When a triclinic Ba3SrC6(0 0 1) slab (P-1, no. 2) is calculated with r2SCAN+rVV10, the surface energy is 0.76 J/m2.

We ran DFT-HSE06 on cubic Ac4Be3O9 (I213, no. 199) and found that its theoretical least direct gap is 5.37 eV and its theoretical band gap with spin-orbit coupling is 5.23 eV.

When a rhombohedral Zr2Ir3AlGe(01-18) slab (R3m, no. 160) is calculated with DFT-PBEsol (remark: may be polar), the surface energy is 2.03 J/m2.

We ran DFT-r2SCAN on Ag2Ga (P-62m) and found that its bulk modulus is 97 GPa.